Calculated properties

We ran DFT-PBEsol on the neutral Hᵢ defect in Sn₂GeSiO₈ (Cmmm, No. 65) (24-site supercell, all Δμ = 0 relative to the elemental phases) (remark: doubtful: it includes the strain energy of another functional's geometry) and found that its E_form is 0.60 eV.

When the Cu_Pd defect in C15 Laves phase BaPd₂ (1/16 substitution) is calculated with DFT (r2SCAN), the substitution energy is 1.08 eV.

We ran rigid-ion Morse (force field) on Zn2Ni2TiSiO8 (Imm2) and found that its transverse wave speed cT in a polycrystalline solid is 4.012 km/s and its elastic Debye temperature θD is 618.2 K.

We ran HSE03 on the B_C defect (site 1 of 2) in graphite (C) (P6₃/mmc, No. 194) (+3% biaxial strain in the (0001) plane, 1/48 doping) and found that its calculated energy gap between occupied and unoccupied states is 0.000 eV.

We ran DFT-PBEsol on Na₂TaNbO₆ (R3, No. 146) and found that its average volume per atom is 11.9 Å³ per atom.

When Co₅NiCu₂ (P2/m, No. 10) is calculated with EAM (force field), the bulk modulus is 159 GPa.

When P substituting for Se (site 1 of 6) in PdTaNbSe6 (Cm) (1 in 30) is calculated with rVV10, the substitution energy is 1.07 eV.

We ran PET-MAD-S 1.6 (machine-learned potential) on the neutral Vac_Cu defect in AlCu (P4/mmm, No. 123) (32-atom simulation cell, Al-rich chemical potentials) (remark: doubtful: it relaxed to a cell whose proportions differ from the given one's by over 8%) and found that its E_form is -0.17 eV.

We ran PBE+D3(BJ) on the neutral Vac_In defect in InGaTe₂ (P6̄m2, No. 187) (supercell size: 32 atoms) and found that its mean outward NN displacement Δr around the defect is -0.622 Å and its maximum atomic displacement in the host lattice is 0.992 Å.

We ran DFT-PBE on FeCoPd (I4mm, No. 107) and found that its density of states N(E) averaged over approximately EF ± 0.2 eV is 0.832 states/eV per atom, its avg. Fermi velocity vF is 3.037 10⁵ m/s, its spin polarization around the Fermi energy is -65.59 % and its largest local spin magnetic moment μ_spin is 2.885 μB.

When SnGeSb₄Te₈ (C2/m, No. 12) is calculated with HSE06@PBE (remark: doubtful: the step to a band edge, which was taken from another method's bands, may not hold here), the calculated direct gap Eg,dir is 0.286 eV.

When BiCuSeO (100) (P4/nmm, No. 129) (thickness t = 5.9 Å) is calculated with HSEsol (remark: doubtful: the step to a band edge, which was taken from another method's bands, may not hold here), the vacuum work function is 4.40 eV.